First-principles data

At the r²SCAN+U level, Ni2Te3O8 (space group C2/c) shows a formation energy of -1.23 eV per atom.